AlN, Ni_{Al} defect, neutral charge state, spin magnetic moment 3 μ_B
functional: r²SCAN
distance between Ni and its 3 nearest N neighbours: 1.94 angstrom
Ni–N stretching force constant for the 3 nearest N neighbors: 6.9 eV/Å²
d(Ni–N) for the 4th nearest N atom: 1.95 angstrom
bond-stretching force constant k between Ni and its 4th closest N atom: 6.2 eV/Å²

BN (F-43m), Ni on B's site, neutral, 3 unpaired electrons
functional: r²SCAN
distance between Ni and its 4 nearest N neighbours: 1.79 angstrom
Ni–N stretching force constant for the 4 nearest N neighbors: 19.3 eV/Å²